First-principles data

With DFT (PBEsol), we obtain for Ga₃N₈V₃ [No. 6] a shortest center-to-vertex distance in the Ga coordination polyhedron of 1.890 angstrom and a largest Ga–ligand distance in the first coordination shell of 1.990 angstrom.